First-principles data

| formula | space group | system | theory | remark | result |
|---|---|---|---|---|---|
| Y4AsO4Cl | P2/m | N substitutional on O (site 1 of 2), 12.5% N doping | DFT-HSE06 | - | calculated energy of the lowest unoccupied state relative to the highest occupied state 0.000 eV |
| dolomite-type BaB2TiO6 | - | neutral B vacancy defect, supercell size: 30 atoms | DFT-HSE06 | - | calculated energy of the lowest unoccupied state relative to the highest occupied state 1.984 eV; total spin magnetic moment of the cell 3 Bohr magnetons; maximum spin magnetic moment on a single atom 0.732 Bohr magnetons |
| ordered InP0.125As0.875 | R3 | neutral antisite P on the As sublattice (site 2 of 3), supercell size: 32 atoms | DFT-PBE | - | calculated energy of the lowest unoccupied state relative to the highest occupied state 0.000 eV |
| In6PAs5 | P2 | - | DFT (LDA) | - | calculated energy of the lowest unoccupied state relative to the highest occupied state 0.015 eV |
| YPtBi (yttrium platinum bismuthide) | R3m | neutral interstitial O, biaxially strained by -1.5% in the (111) plane, cell of 24 atoms | RPBE | - | calculated energy of the lowest unoccupied state relative to the highest occupied state 0.000 eV |
| CdHg2Te3 | C2 | Ga substitutional on Hg, 1 out of 8 | optB86b-vdW | - | calculated energy of the lowest unoccupied state relative to the highest occupied state 0.000 eV |
| ordered In0.75Ga0.25N | Cm | Ge substitutional on Ga, biaxial ε∥ = +1.2% in (001) ∥ {10-11}_hex of the parent lattice, 1 of every 4 | DFT (LDA) | - | calculated energy of the lowest unoccupied state relative to the highest occupied state 0.000 eV |
| WMoSe3Te | P3m1 | neutral antisite Se on the W sublattice (next to 6 Se), supercell size: 36 atoms | HSEsol | doubtful: the moment doesn't fit the electron count, so bands are partly filled on this k-mesh | calculated energy of the lowest unoccupied state relative to the highest occupied state 0.000 eV; total spin magnetic moment of the cell 0.501 Bohr magnetons; maximum spin magnetic moment on a single atom 0.227 Bohr magnetons |
| ordered W0.5Mo0.5S2 | P-3m1 | Cr substitutional on Mo, 1 out of 8 | GFN1-xTB (tight binding) | doubtful: it relaxed to a cell whose proportions differ from the given one's by over 8% | calculated energy of the lowest unoccupied state relative to the highest occupied state 0.153 eV |
| SrB6 (strontium hexaboride) | Pm-3m | neutral B vacancy defect, supercell size: 56 atoms | PBE0 | doubtful: the moment doesn't fit the electron count, so bands are partly filled on this k-mesh | calculated energy of the lowest unoccupied state relative to the highest occupied state 0.000 eV; total spin magnetic moment of the cell 0.744 Bohr magnetons; maximum spin magnetic moment on a single atom 0.219 Bohr magnetons |
| 2H delafossite copper indium oxide | - | Pd substitutional on Cu, 1 out of 8 | DFT-PBEsol | - | calculated energy of the lowest unoccupied state relative to the highest occupied state 0.019 eV |
| NbO2 | I41/a | neutral H interstitial, 24-atom cell | DFT-PBE | - | calculated energy of the lowest unoccupied state relative to the highest occupied state 0.000 eV |
| hexagonal-diamond germanium | P6_3/mmc | substitutional N atom, 25% N-doped, under -2% (0001) epitaxial strain | PBE0 | - | calculated energy of the lowest unoccupied state relative to the highest occupied state 0.000 eV |
| ordered Ga1.5Al0.5O3 | R3 | N substitutional on O (site 1 of 2), 8.33% N doping | HSE06@PBE | - | calculated energy of the lowest unoccupied state relative to the highest occupied state 2.198 eV; total spin magnetic moment of the cell 1 Bohr magnetons; maximum spin magnetic moment on a single atom 0.271 Bohr magnetons |
| Pb3GeSi3C5 | P3m1 | - | DFT-r2SCAN | - | calculated energy of the lowest unoccupied state relative to the highest occupied state 0.034 eV |
| In5NP2As2 | Cm | neutral antisite In on the As sublattice (site 2 of 2), supercell size: 30 atoms | RPBE | - | calculated energy of the lowest unoccupied state relative to the highest occupied state 0.000 eV |